DFT results

GaNd₂Se (Cmcm)
functional: r²SCAN+rVV10
density: 6.91 g/cm3
decomposition energy ΔE_d (compound minus competing phases): 8 meV/atom
total density of states (TDOS) at E_F: 0.43 per eV per atom

Cs₃IO₅ (P4/nmm)
functional: r²SCANh, of the electrons alone, at long wavelengths
birefringence magnitude: 0.062
refraction index: 1.682

CdHg₃Te₄ (P4̄3m)
functional: HSEsol
volume per atom: 34.0 Å^3/atom

rock-salt CdS, temperature: 600, bands: hse06, carriers: holes, doping: 21
functional: AMSET without the carriers' screening of phonons (r²SCAN's bands fitted to HSE06's, with spin-orbit coupling)
Seebeck coefficient calculated with AMSET at 600 K and a hole concentration of 10²¹ cm⁻³: 195 μV K⁻¹
p-type PF_max (AMSET, 600 K): 67.5 μW/(cm K²)
(S²σ)_max for hole doping along the highest-PF axis (AMSET, T = 600 K): 67.5 μW/(cm K²)
best-to-worst-axis S²σ ratio at 600 K from AMSET, at the hole concentration that maximises the best-axis S²σ: 1.0
p-type zT_max at 600 K for an assumed κ_lat: 1.90

kesterite SnZnAg₂Te₄
functional: HSE
calculated band gap: 0.85 eV

Ba2MnSi2O7 (P-421m)
functional: r²SCAN+U
formation enthalpy: -3.13 eV per atom

Y2Ge (Cmcm), spin-orbit: if heavy
functional: linear response in r²SCAN
EPC constant λ: 0.14

Al₉Cu₄Sc₁₁ (Cmmm)
functional: r²SCAN
formation enthalpy: -0.46 eV per atom

Ti₅Fe₇O₁₈ (P1)
functional: r²SCAN+U
volume per atom: 10.5 Å^3/atom

Pt2AuZn4 (R-3m)
functional: r²SCAN
shear elastic modulus: 36 GPa
Young's modulus (Y): 101 GPa

NbLi₃S₄ (P4̄3m)
functional: HSE
total magnetic moment per atom: 0.00 Bohr magnetons per atom

Sb2TeS2 (R-3m)
functional: HSE06+D3
calculated smallest direct gap: 1.21 eV
bandgap calculated with spin–orbit coupling (SOC): 1.03 eV
density: 5.65 g/cm3
decomposition energy ΔE_d (compound minus competing phases): 115 meV/atom